Computed values

We ran HSE06 on In8P3As4Sb (Pm) and found that its computed E<sub>g</sub>^dir is 0.341 eV and its orientationally averaged effective hole mass (harmonic average) is 0.104 m₀.

We ran r2SCAN+D3(BJ) on SbNS<sub>2</sub>F<sub>6</sub> (C2/m, No. 12) (at 1 GPa) and found that its computed E<sub>g</sub>^dir is 2.720 eV.

We ran r2SCAN+D4 on SeOF<sub>2</sub> (P2<sub>1</sub>/m, No. 11) (at 4 GPa) and found that its computed E<sub>g</sub>^dir is 4.354 eV.

We ran HSE06 on Zn<sub>4</sub>HgSeTe<sub>4</sub> (Cm, No. 8) (+0.75% biaxial strain in the (001) plane) and found that its computed E<sub>g</sub>^dir is 1.334 eV, its strain energy per atom is 0.677 meV atom⁻¹ and its mean in-plane normal stress in the tension-positive convention is 0.496 GPa.

When SnZnAgNaS<sub>4</sub> (I-4, No. 82) is calculated with BLYP, the computed E<sub>g</sub>^dir is 0.651 eV.

We ran HISS on KCsH<sub>2</sub>S<sub>2</sub> (Pm, No. 6) (-1% biaxial strain in the (100) plane) and found that its computed E<sub>g</sub>^dir is 4.633 eV.

We ran HSE06 on Mg<sub>2</sub>SrCs<sub>2</sub>S<sub>4</sub> (C2/m, No. 12) and found that its computed E<sub>g</sub>^dir is 3.746 eV.

We ran evGW0@r2SCAN on Rb<sub>2</sub>SeBr<sub>4</sub> (I4/mmm, No. 139) (-1% biaxial strain in the (110) plane) and found that its computed E<sub>g</sub>^dir is 4.516 eV.